Calculated properties

Crystal & Space group & Theory & Remark & Result & experiment \\
\hline
Ag$_{2}$Se & P4/nmm & r2SCAN+rVV10 & - & shear elastic modulus 12.9 GPa; modulus of elasticity 34.2 GPa; ν 0.33; theoretical density 7.02 g/cm³; bulk modulus −V(∂P/∂V) 31.5 GPa; elastic anisotropy (universal index) 2.9 & Ag2Se (P212121): density 8.216 g/cm³ (288 K) \\
Gd$_{6}$IrO$_{12}$ & R-3 & DFT (r2SCAN) & - & ⟨μ$_{spin}$(Gd)⟩ including induced moments 7 μB; ⟨μ$_{spin}$(Ir)⟩ including induced moments 3 μB & - \\
Cu2ZnO4 & P-1 & DFT (r2SCAN) & - & energy separation ΔE to the next valence band 0.05 eV & - \\
O$_{4}$PTm & I4$_{1}$/amd & hybrid DFT (HSE06) & 4f levels left out & calculated band gap 8.13 eV & - \\
TlAuSe & Pmma & r2SCAN+rVV10 & - & density of states effective mass for electrons 0.24 m_0; effective conduction band density of states (300 K) 3e+18 cm⁻³; energy distance from the lowest conduction band to the next 0.14 eV; hole mass 0.49 m_0; hole DOS mass m$_{dh}$ 2.0 m_0; N$_{V}$ (300 K) 7.3e+19 cm⁻³ & - \\
C$_{2}$H$_{10}$Ga$_{2}$Ge$_{4}$N$_{2}$O$_{12}$ & P-1 & r2SCAN+rVV10 & - & shear elastic modulus 23.8 GPa; modulus of elasticity 60.8 GPa; ν 0.28; theoretical density 3.51 g/cm³; bulk modulus −V(∂P/∂V) 38.5 GPa; elastic anisotropy (universal index) 2.4 & - \\
CePa$_{3}$Rb$_{4}$S$_{12}$ & Im-3m & r2SCAN+rVV10 & - & N(E$_{F}$) including spin-orbit coupling 0.34 per eV per atom & - \\
Se$_{3}$Ta$_{2}$ & C2/m & r2SCAN+rVV10 & - & ρλ figure of merit along the worst transport axis 131 ×10⁻¹⁶ Ω m² & - \\